Calculated properties

- densified a-SiO₂, one CO molecule: transition-state theory on r²SCAN+rVV10 (remark: not checked against measurements; the glass is a bond-switching model; uncertain by an order of magnitude or more; a real film may be far more permeable) log10 of the permeability in mol/(m s Pa) (dilute gas, 25 °C, median over 5 cells) -48.0, log10 of the permeability in mol/(m s Pa) (dilute gas, 200 °C, median over 5 cells) -36.2, log10 of the permeability in mol/(m s Pa) (dilute gas, 400 °C, median over 5 cells) -30.1, log10 of the permeability in mol/(m s Pa) (dilute gas, 900 °C, median over 5 cells) -23.9